| Crystal | Case | Method | Remark | Transition level above valence band of amorphous In2O3 (+1/0) [eV] |
|---|---|---|---|---|
| O vacancy plus added NH near the interface between amorphous HfO₂ and the amorphous In₂O₃ beneath it | 2.4 Å into the amorphous In2O3 from interface 1 | r²SCAN | one site in one model; a metastable level in HSE06; the glass itself may hold the carrier; the passivant doesn't stay bonded at the defect; the same calculation in HSE06 missed its lab check | 0.90 |